Simulation summary

formula & symmetry & functional & maximum local spin moment [Bohr magnetons] & enthalpy of mixing ΔH$_{mix}$ from the Cm end members Ti$_{3}$VO$_{8}$ and Hf$_{3}$VO$_{8}$ [meV per atom] \\
\hline
Hf$_{2}$O$_{8}$TiV & Cm & r2SCAN meta-GGA & 1.012 & 20.00 \\